Crystal & Symmetry & Case & Method & Remark & VBM depth below vacuum [eV] \\
\hline
monoclinic ordered WS1.5Te0.5 & P2/m, #10 & sheet, 1L nanosheet & r2SCAN+D3(BJ)-ATM+SOC & doubtful & 4.79 \\
monoclinic K2PuCl6 (1 1 0) & C2/m, #12 & 11.7 Å thin film & DFT (PBEsol) & - & 5.94 \\
ordered W0.5Mo0.5S1.5Se0.5 & - & sheet & hybrid DFT (HSE06) & doubtful & 6.29 \\
hexagonal KLiS (11-20) & P63/mmc, #194 & 8.3 Å thin film & DFT (r2SCAN) & - & 4.35 \\
rhombohedral GeSi6C (11-20) & R3m, #160 & 9.2 Å thin film & hybrid DFT (HSE06) & - & 5.17 \\
monoclinic MgSe2 (0 1 0) & C2/m, #12 & 8.9 Å thin film & hybrid DFT (HSE06) & - & 5.41 \\
tetragonal RbAuC2 (1 1 0) & P4/mmm, #123 & 6.3 Å thin film & hybrid DFT (HSE06) & - & 5.40 \\
GeHfO3 & R3m & (11-20) surface, 11.5 Å film & rev-vdW-DF2 & - & 5.75 \\
orthorhombic ordered In0.5Ga0.5As0.5Sb0.5 (1 1 0) & P2221, #17 & 13.0 Å thin film & PBEsol+D3(BJ) & - & 4.59 \\
tetragonal CsKS (1 0 0) & P4/nmm, #129 & 12.6 Å thin film & r2SCAN+D3(BJ) & - & 3.10 \\
monoclinic ordered In0.25Al0.75P (0 1 0) & Cm, #8 & 3.9 Å thin film & hybrid DFT (HSE06) & - & 6.37 \\
RhSbSe4 & - & sheet & DFT (PBEsol) & - & 5.52 \\